{"formula": "hexagonal Pd₂Cd", "sg": "No. 194", "xc": "HSE06", "DOS near EF (about ±0.2 eV) [states/eV per atom]": 0.200}
{"formula": "tetragonal Ga₂TeS", "sg": "No. 123", "xc": "r²SCAN", "DOS near EF (about ±0.2 eV) [states/eV per atom]": 0.326}
{"formula": "Hf₂AlC MAX phase", "xc": "r2SCAN+SOC", "DOS near EF (about ±0.2 eV) [states/eV per atom]": 0.272}
{"formula": "rhombohedral Nb₅Ga₂C₃", "sg": "No. 166", "case": "on the lattice of V5Ga2C3", "xc": "PBEsol", "DOS near EF (about ±0.2 eV) [states/eV per atom]": 0.219}